Simulation summary

bismuth pentafluoride [C2/c, monoclinic] by r2SCAN+rVV10 => field gradient Vzz (Bi) 66.5 ×10²¹ V/m², field gradient's asymmetry (Bi) 0.03, quadrupole coupling size (Bi) 679 MHz, highest NQR line (Bi) 113 MHz
Ag1 As1 Pt1 S2 [Cmc21, orthorhombic] by r2SCAN => field gradient Vzz (Ag) -9.20 ×10²¹ V/m², field gradient's asymmetry (Ag) 0.70, field gradient Vzz (As) 14.6 ×10²¹ V/m², field gradient's asymmetry (As) 0.02, quadrupole coupling size (As) 110 MHz, highest NQR line (As) 54.9 MHz
C8H6O5Zn [Pca21, orthorhombic] by r2SCAN+rVV10 => field gradient Vzz (Zn) -5.12 ×10²¹ V/m², field gradient's asymmetry (Zn) 0.48, quadrupole coupling size (Zn) 15.1 MHz, highest NQR line (Zn) 4.35 MHz
Ag5 Sb1 [C2/m, monoclinic] by r2SCAN => field gradient Vzz (Sb) -3.77 ×10²¹ V/m², field gradient's asymmetry (Sb) 0.06, quadrupole coupling size (Sb) 49.5 MHz, highest NQR line (Sb) 14.9 MHz